First-principles data

* triclinic Li7Al [P-1]: DFT (r2SCAN) density of states N(E) averaged over approximately EF ± 0.2 eV 0.362 states/eV per atom, Voigt–Reuss–Hill shear modulus 10.20 GPa, Hill-averaged Young's modulus 25.96 GPa, Poisson's ratio νH in the Hill approximation 0.272, vL (polycrystal) 6.214 km/s, polycrystalline shear wave velocity 3.476 km/s